Simulation summary

Within DFT (PBEsol), Pt4Ag (I4/m) is found to have a volume of 15.3 Å3/atom.

Ta3Mo4 (R-3m, rhombohedral) was studied in PET-MAD-S 1.6 (machine-learned potential), where its volume equals 16.6 Å3/atom.

ScAg8 (I4/mmm, tetragonal) was studied in BLYP, where its volume equals 19.4 Å3/atom.

MoSeTe (Pnnm, orthorhombic) was studied in HSE06+D3, where its volume equals 22.5 Å3/atom.

Within DFT (r2SCAN), Pd3AsSe (C2/m, monoclinic) is found to have a volume of 17.9 Å3/atom.

Mn4Rh8AlSi3 (Pm-3m, cubic) was studied in SevenNet-0 (machine-learned potential), where its volume equals 13.6 Å3/atom.

Within DFT (PBEsol), ordered Cs0.5Rb0.5Ag3S2 (C2/m, monoclinic) is found to have a volume of 29.1 Å3/atom.

ordered Ta0.75Nb0.25Ru3 (Im-3m, cubic) was studied in PET-MAD-S 1.6 (machine-learned potential), where its volume equals 14.6 Å3/atom.